When SnPt₅ [C2/m, #12] is calculated with DFT-r2SCAN, the permittivity at 633 nm (ε1) is -10 and the permittivity at 633 nm (ε2) is 24.
We ran DFT-r2SCAN on Ru₄LaB₄ [P4₂/n, #86] and found that its elastic constant (C16) is 15.2 GPa.
When C₂₂H₂₄Er₂O₁₆ [P1̄, #2] is calculated with r2SCAN+rVV10, the electron mass within layers is 19 m_e, the electron density of states mass is 10 m_e, the effective density of conduction states at 300 K is 8e+20 per cm³, the distance to the next conduction band is 0.12 eV, the hole mass is 6.1 m_e and the hole mass within layers is 4.1 m_e.
When AlMg₂Si₂ [P1̄, #2] is calculated with DFT-r2SCAN, the permittivity at 633 nm (ε1) is 9.4 and the permittivity at 633 nm (ε2) is 25.
We ran DFT-r2SCAN on Pt₈CaP₂ [C2/m, #12] and found that its mean Bader basin volume (Ca) is 12.4 Å³, its mean Bader basin volume (Pt) is 17.8 Å³ and its mean Bader basin volume (P) is 11.6 Å³.
We ran DFT-r2SCAN on Ga₁₂AuY₃ [P4/mmm, #123] and found that its electrons per atom (filled shells, Y 4d) is 2.4, its band centre from the Fermi level (filled shells, Y 4d) is -2.64 eV, its electrons per atom (filled shells, Au 5d) is 9.5, its band centre from the Fermi level (filled shells, Au 5d) is -5.30 eV, its electrons per atom (filled shells, Ga 4s) is 1.1 and its band centre from the Fermi level (filled shells, Ga 4s) is -6.00 eV.
We ran DFT-r2SCAN on MgNb4S8 [P63/mmc] and found that its shear modulus is 44.8 GPa, its Young's modulus is 110 GPa, its Poisson ratio is 0.22, its density is 4.31 g/cm³, its hydrostatic bulk modulus is 59.3 GPa and its universal anisotropy index is 1.4.
When Au₄TiZr [P4/mmm, #123] is calculated with DFT-r2SCAN, the unscreened plasma energy of free electrons is 2.40 eV, the least unscreened plasma energy over polarisations is 1.62 eV, the lowest plasmon is 10.82 eV, the sunlight absorbed by an opaque piece is 49 %, the daylight through a 10 nm film is 22 % and the width of hyperbolic range is 0.00 eV.